Computed values

[PBEsol] InNi8Sn2 (Immm, no. 71), (0 0 1) surface, 10.9 Å thick film: specific surface energy = 2.07 J m⁻²
[BEEF-vdW] Hf5MoRu4 (P4/mmm, no. 123), (1 0 1) surface, 12.6 Å thick film (remark: doubtful: it includes the strain energy of another functional's geometry): specific surface energy = 2.83 J m⁻²
[PBEsol] HfMg2Ni4Zr (Cmmm, no. 65): DOS within ~0.4 eV of EF = 0.724 states/eV per atom, formation energy referenced to the P4/mmm phases of MgZrNi2 and MgHfNi2 = 0.826 meV atom⁻¹
[r2SCAN+SOC] GeSiTi2V2 (P4mm, no. 99), tantalum on the vanadium site, sublattice concentration 1/8: DOS within ~0.4 eV of EF = 0.552 states/eV per atom
[PET-OMat-S (machine-learned potential)] CaIr2Sn2 (P4/nmm, no. 129), neutral tin antisite on the iridium site (5-fold site), 30-atom supercell, elemental reference states: defect formation enthalpy ΔHf = 1.33 eV
[PBEsol] Mg5La2Sc (I4/mmm), (100) surface, 12.5 Å film (remark: doubtful: the cell's symmetry or starting geometry may have kept it from a lower structure): work function φ = 3.52 eV
[HSE06] Sn2Ge11Si3 (Pm): calculated widest band gap in the vicinity of the Fermi level = 0.417 eV, calculated gap between the highest occupied and lowest unoccupied levels = 0.417 eV
[PBEsol] Ag8Al8CaSr3 (I4mm, no. 107): average volume per atom = 21.1 Å³/atom
[PBEsol] MgCo4Ga3 (R-3m), (11-20) surface, 6.1 Å film: mean nearest-neighbour distance = 2.417 Å, z_max − z_min of the slab's atomic positions = 4.823 Å, minimum interatomic distance = 2.336 Å
[r2SCAN] MgNi2O4 (Cmcm, no. 63), neutral nickel vacancy defect, 42 atoms per supercell (remark: doubtful: the average over energy may be far from the value at the Fermi level itself, and can even change the other way): degree of spin polarisation around EF = 60.55 %
[vdW-DF3-opt1] CaMgO8S2 (P-3m1, no. 164) (remark: doubtful): harmonic mean of the directional hole effective masses = 2.537 m_e
[PBEsol] Ge7S2Se2Te3 (Cm, no. 8), neutral germanium self-interstitial, 56-atom supercell, elemental reference states: defect formation enthalpy ΔHf = 1.87 eV
[r2SCAN+rVV10] La2ScFeO6 (P-1), neutral O vacancy (site 2 of 3), 30-atom cell, from the pure elements (remark: not the ground state; doubtful: it includes the strain energy of another functional's geometry): defect formation enthalpy ΔHf = 5.40 eV
[HSE06] CHf2N3Nb2 (P4/mmm, no. 123), zirconium on the hafnium site (next to 6 N), sublattice concentration 1/8: DOS within ~0.4 eV of EF = 0.348 states/eV per atom
[PBEsol] Ag5Ga4 (I4/mmm, no. 139) (remark: without LO-TO splitting): top zone-centre optical mode = 165 cm⁻¹
[PBEsol] Mn2Fe5Co (P-6m2), (11-20) surface, 4.9 Å film (remark: doubtful: the cells may differ in a second way, such as a distortion that only some of them made, so their differences needn't come from the stated change): work function φ = 3.94 eV
[HSE06] C2NbTa (R3m, no. 160), sulfur on the carbon site (site 5 of 8), dopant: S, 4.17%: DOS within ~0.4 eV of EF = 0.277 states/eV per atom
[HSE06] AuSnBi (F-43m), (110) surface, 4.8 Å film (remark: doubtful: it includes the strain energy of another functional's geometry): specific surface energy = 0.35 J m⁻²
[mBEEF] AmO2 (Fm-3m), neutral O vacancy, 24-atom cell: total magnetization of the cell = 42 μB, maximum local spin moment = 5.608 μB
[r2SCAN] AtLaNiO6 (P312, no. 149): unit cell dimension a = 5.296 Å, unit cell dimension c = 5.194 Å
[r2SCAN] BaSrMg4 (F-43m), neutral Sr interstitial, 24-atom cell, from the pure elements: defect formation enthalpy ΔHf = 2.36 eV
[MS-B86bl] MoPt3 (Pmmm), (110) surface, 6.8 Å film (remark: doubtful: it includes the strain energy of another functional's geometry): specific surface energy = 1.99 J m⁻²
[r2SCAN] AgB2BaS6Sr (Cm, no. 8) (remark: doubtful: the cell and its end members may not have kept one structure): formation energy referenced to the C2/m phases of Ba2AgB2S6 and Sr2AgB2S6 = 2.280 meV atom⁻¹
[r2SCAN+D4] F6LiSb (R-3, no. 148), zinc on the lithium site, sublattice concentration 1/4 (remark: doubtful): total magnetization of the cell = 0.348 μB, maximum local spin moment = 0.023 μB